DFT results

Q: What does PET-OMat-S (machine-learned potential) give for Sb at the S position (site 2 of 10) in AgZn₃InS₅ (space group P1, triclinic) (1-in-20 replacement)?
A: The substitution energy is 2.64 eV.